Computed values

With r2SCAN+rVV10, we obtain for CaIrO3 (P6322) an electronic DOS in a window of about ±0.4 eV centered on the Fermi energy of 0.454 states/eV per atom.